Simulation summary

phonons at Γ and the response to a field (r2SCAN+rVV10) gives Na2MgSi [P63/mmc] (temperature: 600, bands: hse06, carriers: holes, doping: 19) an ε_static as supplied to AMSET of 19.4 and an effective POP energy of 31 meV. phonons at Γ and the response to a field (r2SCAN) gives As1 I1 Mg1 Zn1 [P-3m1] (temperature: 900, bands: hse06, carriers: holes, doping: 19) an ε_static as supplied to AMSET of 14.8 and an effective POP energy of 30 meV. phonons at Γ and the response to a field (r2SCAN) gives Au3 Cu3 Nb2 Se8 [R3m] (temperature: 600, bands: hse06, carriers: holes, doping: 19) an ε_static as supplied to AMSET of 7.9 and an effective POP energy of 13 meV. phonons at Γ and the response to a field (r2SCAN+rVV10) gives Sn1 Te3 Zr1 [R-3] an ε_static as supplied to AMSET of 58.5 and an effective POP energy of 19 meV. phonons at Γ and the response to a field (r2SCAN+rVV10) predicts that Ir1 Rh1 S3 [R-3] (temperature: 600, bands: hse06, carriers: holes, doping: 19) has an ε_static as supplied to AMSET of 19.4 and an effective POP energy of 38 meV. phonons at Γ and the response to a field (r2SCAN) predicts that ordered AuIn0.5Al0.5Te2 [I222] (temperature: 600, bands: hse06, carriers: holes, doping: 19) has an ε_static as supplied to AMSET of 9.5 and an effective POP energy of 21 meV. phonons at Γ and the response to a field (r2SCAN) gives HgCd2ZnSb4 [I212121] an ε_static as supplied to AMSET of 10.9 and an effective POP energy of 11 meV. phonons at Γ and the response to a field (r2SCAN+rVV10) predicts that Au2SbAsTe2 [P21/c] (temperature: 600, bands: hse06, carriers: electrons, doping: 19) has an ε_static as supplied to AMSET of 36.7 and an effective POP energy of 14 meV. phonons at Γ and the response to a field (r2SCAN) predicts that ordered NaGa0.5Al0.5Sn2 [P2_1] (temperature: 900, bands: hse06, carriers: electrons, doping: 19) has an ε_static as supplied to AMSET of 24.1 and an effective POP energy of 13 meV. phonons at Γ and the response to a field (r2SCAN+rVV10) predicts that chalcopyrite silver indium telluride (temperature: 900, bands: hse06, carriers: holes, doping: 19) has an ε_static as supplied to AMSET of 12.1 and an effective POP energy of 20 meV. phonons at Γ and the response to a field (r2SCAN+rVV10) predicts that Pb4 Se5 Sr1 [I4/m] (temperature: 600, bands: hse06, carriers: electrons, doping: 19) has an ε_static as supplied to AMSET of 92.2 and an effective POP energy of 18 meV. phonons at Γ and the response to a field (r2SCAN+rVV10) gives ordered Mg0.5Cd0.5Sb2 [C222_1] an ε_static as supplied to AMSET of 22.3 and an effective POP energy of 16 meV. phonons at Γ and the response to a field (r2SCAN) predicts that Ga2 Se5 [Pnn2] (temperature: 900, bands: hse06, carriers: holes, doping: 19) has an ε_static as supplied to AMSET of 11.5 and an effective POP energy of 24 meV. phonons at Γ and the response to a field (r2SCAN+rVV10) predicts that Bi1 Ga2 K1 Na1 Sb7 [Pmn2_1] (temperature: 600, bands: hse06, carriers: electrons, doping: 19) has an ε_static as supplied to AMSET of 16.8 and an effective POP energy of 14 meV. phonons at Γ and the response to a field (r2SCAN) gives O8 Pd3 Sn1 [P2] an ε_static as supplied to AMSET of 16.4 and an effective POP energy of 54 meV. phonons at Γ and the response to a field (r2SCAN) gives TlBiTe2 [R3m] (temperature: 300, bands: hse06, carriers: holes, doping: 19) an ε_static as supplied to AMSET of 69.5 and an effective POP energy of 13 meV. phonons at Γ and the response to a field (r2SCAN) gives Au1 Ga1 Ti1 [F-43m] (temperature: 300, bands: hse06, carriers: holes, doping: 19) an ε_static as supplied to AMSET of 26.0 and an effective POP energy of 30 meV. phonons at Γ and the response to a field (r2SCAN) gives In4 S3 [Pnnm] (temperature: 900, bands: hse06, carriers: holes, doping: 19) an ε_static as supplied to AMSET of 24.0 and an effective POP energy of 19 meV. phonons at Γ and the response to a field (r2SCAN) predicts that ordered RuGe0.5Si0.5 [P2_1] (temperature: 600, bands: hse06, carriers: holes, doping: 19) has an ε_static as supplied to AMSET of 53.9 and an effective POP energy of 37 meV. phonons at Γ and the response to a field (r2SCAN) predicts that indium monosulfide (InS) [Pbca] (temperature: 600, bands: hse06, carriers: holes, doping: 19) has an ε_static as supplied to AMSET of 12.8 and an effective POP energy of 31 meV. phonons at Γ and the response to a field (r2SCAN) predicts that Bi4 Cu3 La3 [I-43d] (temperature: 900, bands: hse06, carriers: holes, doping: 19) has an ε_static as supplied to AMSET of 31.3 and an effective POP energy of 14 meV. phonons at Γ and the response to a field (r2SCAN+rVV10) predicts that S1 Te8 [C2] (temperature: 300, bands: hse06, carriers: holes, doping: 19) has an ε_static as supplied to AMSET of 35.1 and an effective POP energy of 12 meV. phonons at Γ and the response to a field (r2SCAN+rVV10) gives Cu1 Ir1 Li1 Rh1 Sn2 Zr2 [R3m] (temperature: 600, bands: hse06, carriers: holes, doping: 19) an ε_static as supplied to AMSET of 36.7 and an effective POP energy of 19 meV. phonons at Γ and the response to a field (r2SCAN+rVV10) predicts that Bi1 Sb3 Te6 [R-3m] (temperature: 600, bands: hse06, carriers: holes, doping: 19) has an ε_static as supplied to AMSET of 129.7 and an effective POP energy of 17 meV. phonons at Γ and the response to a field (r2SCAN+rVV10) predicts that zirconium diiodide (ZrI2) [P6_3/mmc] (temperature: 600, bands: hse06, carriers: holes, doping: 19) has an ε_static as supplied to AMSET of 11.5 and an effective POP energy of 28 meV. phonons at Γ and the response to a field (r2SCAN) gives In1 K1 Sb4 [Pnma] (temperature: 600, bands: hse06, carriers: electrons, doping: 19) an ε_static as supplied to AMSET of 13.4 and an effective POP energy of 13 meV. phonons at Γ and the response to a field (r2SCAN) predicts that Ag2 Ge1 Te4 Zn1 [I-4] (temperature: 900, bands: hse06, carriers: holes, doping: 19) has an ε_static as supplied to AMSET of 13.9 and an effective POP energy of 19 meV. phonons at Γ and the response to a field (r2SCAN) predicts that Ga1 N1 O2 Si1 [C2/m] (temperature: 300, bands: hse06, carriers: electrons, doping: 19) has an ε_static as supplied to AMSET of 10.1 and an effective POP energy of 89 meV. phonons at Γ and the response to a field (r2SCAN+rVV10) gives ordered Tl2SiTe2.5Se0.5 [P-1] an ε_static as supplied to AMSET of 23.1 and an effective POP energy of 11 meV. phonons at Γ and the response to a field (r2SCAN) gives Ba3 Bi3 La1 [R3c] (temperature: 900, bands: hse06, carriers: holes, doping: 19) an ε_static as supplied to AMSET of 25.5 and an effective POP energy of 13 meV. phonons at Γ and the response to a field (r2SCAN) predicts that Bi1 Cs1 Sb2 Sn3 [Pnma] (temperature: 900, bands: hse06, carriers: electrons, doping: 19) has an ε_static as supplied to AMSET of 15.7 and an effective POP energy of 9 meV. phonons at Γ and the response to a field (r2SCAN) gives Ag1 Au1 Cu1 Te6 Y3 [Cm] an ε_static as supplied to AMSET of 16.4 and an effective POP energy of 16 meV.